First-principles data

dhcp Pd (P63/mmc), (10-10) surface, 7.1 Å film by rSCAN → work function 5.27 eV [experiment: Pd (Fm-3m): work function 4.99 eV (value at 0 K, vacuum thermionic emission)]
Al2Si (P-3m1) by PBE+D3 → density of states within about 0.2 eV of the Fermi level 0.392 states/eV per atom, mean Fermi velocity 13.79 10⁵ m/s
Ni3Al4 (C2/m), (001) surface, 4.6 Å film by PBE → mean distance to the nearest neighbour 2.395 Å, distance between the film's outermost nuclei 2.895 Å, shortest distance between two atoms 2.386 Å
HK2N (R3m) by PBE+D4 → calculated band gap 0.60 eV
Cu2CoSnS4 (I-42m), Fe substituting for Co, 1 in 4 by r2SCAN → substitution energy -0.04 eV
MnSnCl6 (R3) by rev-vdW-DF2 → lattice constant a 6.322 Å, lattice constant c 17.51 Å, density 3.175 g/cm³, mean distance to the nearest neighbour 2.480 Å, mean spacing of the layers 5.837 Å
HfZrTiN3 (Imm2), (010) surface, 6.7 Å film by MACE-MPA-0 (machine-learned potential) → surface energy 1.39 J/m²
InN4Y3 (I4/mmm) by r2SCAN → lattice constant a 4.856 Å, lattice constant c 9.653 Å